ordered Hf₀.₂₅Ti₀.₇₅ (space group Cmcm, orthorhombic); r²SCAN; atomic volume 19 Å³/atom
PtPd₃Fe₄ (space group Pmma, orthorhombic); r²SCAN; atomic volume 14 Å³/atom